[HSE] orthorhombic V2MoGe6(001) slab (C222, #21), 6.6 Å film: net spin moment = 0.43 μB per atom
[HSE] triclinic CuCo2As2O8(001) slab (P-1, #2), 12.4 Å film: net spin moment = 0.54 μB per atom
[HSE03] Mn5Fe3Co4Sn2Si2 (I-42m): net spin moment = 2.06 μB per atom
[LDA] monoclinic TiMnO4 (P2/c, #13) (remark: not the ground state): net spin moment = 0.50 μB per atom
[HISS] tetragonal TiVO4(100) slab (I4_1md, #109), 9.7 Å film: net spin moment = 0.17 μB per atom
[GGA-PBEsol] Sc3MnNi2 (P4/mmm): net spin moment = 0.28 μB per atom
[HSE] Co2PtNi2, (10-11)-oriented slab, about 9 Å thick (on the ordered crystal's own axes), with Pd for the outermost Co: net spin moment = 1.04 μB per atom
[r²SCAN] tetragonal IrCo2Pt(100) slab (P4/nmm, #129), 3.7 Å film: net spin moment = 1.35 μB per atom
[r²SCAN] Co2Ni8Zn (C2/m), (100) surface, 12.2 Å film: net spin moment = 0.83 μB per atom
[LDA] cubic V2WFe(110) slab (Fm-3m, #225), 10.4 Å film: net spin moment = 0.12 μB per atom
[GGA-PBEsol] cubic RhNi3(111) slab (Pm-3m, #221), 4.1 Å film: net spin moment = 0.81 μB per atom
[HSE] hexagonal Cr4GeC2As(11-20) slab (P-6m2, #187), 5.9 Å film: net spin moment = 1.34 μB per atom